DFT results

DFT (r2SCAN) gives near-interface V_O, a-Al₂O₃ on bixbyite In₂O₃(001) (depth in a-Al₂O₃ = 0.0 Å, relative to interface 2) (remark: one site in one model; one charge is only metastable; the defect moves or rebonds away from this site; includes a wider rearrangement of the stack; a lower structure may be missing; the same calculation in HSE06 missed its lab check) an ε(+2/0) above E_V of bixbyite In₂O₃ of 1.90 eV.